DFT-PBEsol run on Au₄Pd₂InBi [#123] finished: cell length a = 4.075 Å, length of lattice vector c = 4.319 Å, density ρ = 15.33 g/cm3, mean nearest-neighbor separation = 2.846 Å, average distance from In to its 12 nearest neighbors = 2.917 Å, average distance from Bi to its 12 nearest neighbors = 2.963 Å
DFT-PBEsol run on ordered PtGe₀.₅Si₀.₅ [#51], neutral Ge-on-Pt antisite (next to 2 Ge and 4 Si), periodic cell with 32 atoms finished: electronic density of states near the Fermi level (within about 0.4 eV) = 0.312 states/eV per atom